With rMS-RPBEl, we obtain for Ag3Au5Sn8 (C2/m, no. 12) (remark: doubtful: it includes the strain energy of another functional's geometry) an enthalpy of mixing ΔH_mix from the P63/mmc end members AuSn and AgSn of -8.216 meV per atom.
With DFT (r2SCAN), we obtain for a Pb-on-Si substitution (PbSi) in A15 Nb3Si (substituted fraction x = 1/16) a lattice parameter along the a axis of 5.115 angstrom, an average of the 12 shortest interatomic distances from the doping site of 2.969 angstrom and a volume change per atom of 1.045 %.